Q: What does PBEsol on r2SCAN geometries give for the recoil ejection of SiF2 from the surface of pristine Si(100) in the p(2×2) buckled-dimer reconstruction after an uptake of 10.2 F atoms nm⁻² (SiF2 group with 2 Si–Si bonds to the solid and its Si at 1.49 Å below the outermost atom, launched as a whole along the outward normal, 1.18 nm² surface cell, T = 0 K) (remark: the same calculation in r2SCAN missed its lab check on differences between elements' cohesive energies)?
A: The unrelaxed binding energy of SiF2 (cost of removal as a neutral unit, all atoms fixed) is 3.25 eV.